DFT results

## LiCaBO3 (Pbca)
r2SCAN results
elastic constant (C11): 170 GPa
elastic constant (C12): 50.9 GPa
elastic constant (C13): 50.0 GPa
elastic constant (C22): 221 GPa
elastic constant (C23): 64.9 GPa
elastic constant (C33): 129 GPa

## Cd1 Mg1 S2 (Pna2_1)
r2SCAN shifted to the HSE06 gap results
refractive index at 589 nm (along a): 2.19
refractive index at 589 nm (along b): 2.20
refractive index at 589 nm (along c): 2.21